Computed values

* Lu₂O₂Pt in I4/mmm, tetragonal, with the lattice vectors of La₂PtO₂: r2SCAN mean distance to the nearest neighbour 2.503 Å, mean distance from the Lu site to its 4 nearest neighbours 2.251 Å
* AgInSn in Ima2, orthorhombic: r2SCAN (remark: doubtful: the k-mesh, or the interpolation on it, may be too coarse) mean distance to the nearest neighbour 2.944 Å, lattice constant a 5.730 Å, lattice constant b 6.909 Å, lattice constant c 6.971 Å